Simulation summary

gas-phase formation of W(CH3)5Cl and SiH2ClCH3 from W(CH3)6 and SiH2Cl2 via ligand exchange | ωB97M-V//ωB97X-D3(BJ) (remark: not checked against measurements) | activation enthalpy at 298 K (from separated reactants, singlet path): 129.7 kJ/mol
gas-phase RuOF4 + (CH3)2NNH2 ⟶ RuO(CH3N(CH3)NH)F3 + HF | PW6B95-D3(BJ)//ωB97X-D3(BJ) (remark: the same calculation in ωB97M-V missed its lab check on activation energies) | activation enthalpy at 298 K (from separated reactants, singlet path): -86.2 kJ/mol
gas-phase reaction of Al(N(CH3)2)3 with N2H4 to form Al(N(CH3)2)2(NH2NH) and HN(CH3)2 | r²SCAN-D4//ωB97X-D3(BJ) (remark: the same calculation in ωB97M-V missed its lab check on activation energies; the saddle lies below the separated products; a lower saddle may exist) | activation enthalpy at 298 K (from separated reactants, singlet path): -38.6 kJ/mol
gas-phase protolysis Cu(hfac)(cod) + HI → Cu(cod)I + Hhfac, Hhfac: hexafluoroacetylacetone (enol), cod: 1,5-cyclooctadiene, hfac: hexafluoroacetylacetonate | ωB97M-V//ωB97X-D3(BJ) (remark: this method missed its lab check on activation energies) | activation enthalpy at 298 K (from separated reactants, singlet path): 8.7 kJ/mol
gas-phase oxygen transfer Ru(CH3)Cp(CO) + N2O → RuO(CH3)Cp(CO) + N2 | PBE0-D3(BJ)//ωB97X-D3(BJ) (remark: the same calculation in ωB97M-V missed its lab check on activation energies; spin-contaminated; a far lower saddle may exist) | activation enthalpy at 298 K (from separated reactants, singlet path): 46.9 kJ/mol
gas-phase conversion of SiH2I2 to SiHI2NHC(CH3)3 via protonolysis by (CH3)3CNH2 with release of H2 | PW6B95-D3(BJ)//ωB97X-D3(BJ) (remark: the same calculation in ωB97M-V missed its lab check on activation energies) | activation enthalpy at 298 K (from separated reactants, singlet path): 126.4 kJ/mol
gas-phase conversion of SiF3I to SiF2I2 via protonolysis by HI with release of HF | ωB97M-V//ωB97X-D3(BJ) (remark: this method missed its lab check on activation energies) | activation enthalpy at 298 K (from separated reactants, singlet path): 175.0 kJ/mol
gas-phase conversion of SiH(CH3)(OCH3)2 to SiH(OCH3)3 via protonolysis by CH3OH with release of CH4 | ωB97M-V//ωB97X-D3(BJ) (remark: this method missed its lab check on activation energies) | activation enthalpy at 298 K (from separated reactants, singlet path): 148.8 kJ/mol
gas-phase addition MoO2(acac)2 + N2H4 → MoO(NH2NH)(acac)2(OH), acac: acetylacetonate | PBE0-D3(BJ)//ωB97X-D3(BJ) (remark: not checked against measurements; part of the path wasn't followed, so the barrier may be higher) | activation enthalpy at 298 K (from separated reactants, singlet path): 98.2 kJ/mol
gas-phase reaction Rh(Me-amd)(CO)2 + CH3 → Rh(CH3NC(CH3)NCH2)(CO)2 + CH4, Me-amd: N,N'-dimethylacetamidinate | PW6B95-D3(BJ)//ωB97X-D3(BJ) (remark: the same calculation in ωB97M-V missed its lab check on activation energies) | activation enthalpy at 298 K (from separated reactants, doublet path): 18.7 kJ/mol
RuOF4 + N2H4 → Ru(NH2NH)(OH)F4 (addition, gas phase) | ωB97M-V//ωB97X-D3(BJ) (remark: not checked against measurements) | activation enthalpy at 298 K (from separated reactants, triplet path): -8.5 kJ/mol
gas-phase oxidative-addition reaction [Rh(acac)(CO)] + H2S → [RhH(acac)(SH)(CO)], acac: acetylacetonate | PW6B95-D3(BJ)//ωB97X-D3(BJ) (remark: the same calculation in ωB97M-V missed its lab check on activation energies) | activation enthalpy at 298 K (from separated reactants, singlet path): -98.3 kJ/mol
gas-phase conversion of Hf(OH)I3 to Hf(OH)2I2 via protonolysis by H2O with release of HI | PW6B95-D3(BJ)//ωB97X-D3(BJ) (remark: the same calculation in ωB97M-V missed its lab check on activation energies) | activation enthalpy at 298 K (from separated reactants, singlet path): 24.1 kJ/mol
gas-phase reaction SiH(CH3)3 + SiH3N(CH3)2 → SiH(CH3)2(N(CH3)2) + SiH3CH3 | PW6B95-D3(BJ)//ωB97X-D3(BJ) (remark: not checked against measurements) | activation enthalpy at 298 K (from separated reactants, singlet path): 182.0 kJ/mol
gas-phase reaction of Hf(N(CH3)2)4 with N2H4 to form Hf(N(CH3)2)3(NH2NH) and HN(CH3)2 | PBE0-D3(BJ)//ωB97X-D3(BJ) (remark: the same calculation in ωB97M-V missed its lab check on activation energies) | activation enthalpy at 298 K (from separated reactants, singlet path): -23.6 kJ/mol
gas-phase conversion of MoCl3F3 to MoCl4F2 via protonolysis by HCl with release of HF | r²SCAN-D4//ωB97X-D3(BJ) (remark: the same calculation in ωB97M-V missed its lab check on activation energies) | activation enthalpy at 298 K (from separated reactants, singlet path): 68.9 kJ/mol
the gas-phase silylation VOCl3 + SiHCl3 → VO(SiCl3)Cl2 + HCl | PW6B95-D3(BJ)//ωB97X-D3(BJ) (remark: not checked against measurements) | activation enthalpy at 298 K (from separated reactants, singlet path): 162.9 kJ/mol
gas-phase conversion of SiH(CH3)3 to CH3Si(CH3)2PH2 via protonolysis by PH3 with release of H2 | r²SCAN-D4//ωB97X-D3(BJ) (remark: the same calculation in ωB97M-V missed its lab check on activation energies) | activation enthalpy at 298 K (from separated reactants, singlet path): 224.7 kJ/mol
the gas-phase abstraction TiF4 + GeH3 → TiF3 + GeH3F | r²SCAN-D4//ωB97X-D3(BJ) (remark: the same calculation in ωB97M-V missed its lab check on activation energies; the saddle lies below the separated products) | activation enthalpy at 298 K (from separated reactants, doublet path): 33.1 kJ/mol
gas-phase abstraction TaH3Cp2 + NH2 → TaH2Cp2 + NH3 | ωB97M-V//ωB97X-D3(BJ) (remark: this method missed its lab check on activation energies; strong spin-orbit coupling is left out) | activation enthalpy at 298 K (from separated reactants, doublet path): -10.3 kJ/mol
the gas-phase protolysis Si(OCH3)4 + CH3CH2OH → Si(OCH2CH3)(OCH3)3 + CH3OH | r²SCAN-D4//ωB97X-D3(BJ) (remark: the same calculation in ωB97M-V missed its lab check on activation energies) | activation enthalpy at 298 K (from separated reactants, singlet path): 70.6 kJ/mol
gas-phase conversion of SiClI2CH3 to SiClI3 via protonolysis by HI with release of CH4 | ωB97M-V//ωB97X-D3(BJ) (remark: this method missed its lab check on activation energies) | activation enthalpy at 298 K (from separated reactants, singlet path): 214.2 kJ/mol
gas-phase oxygen transfer Cu(hfac) + N2O → CuO(hfac) + N2, hfac: hexafluoroacetylacetonate | PW6B95-D3(BJ)//ωB97X-D3(BJ) (remark: the same calculation in ωB97M-V missed its lab check on activation energies; spin-contaminated; part of the path wasn't followed, so the barrier may be higher; a far lower saddle may exist) | activation enthalpy at 298 K (from separated reactants, singlet path): 90.4 kJ/mol
the gas-phase abstraction GeCl4 + GeH3 → GeCl3 + GeH3Cl | PW6B95-D3(BJ)//ωB97X-D3(BJ) (remark: the same calculation in ωB97M-V missed its lab check on activation energies) | activation enthalpy at 298 K (from separated reactants, doublet path): 12.5 kJ/mol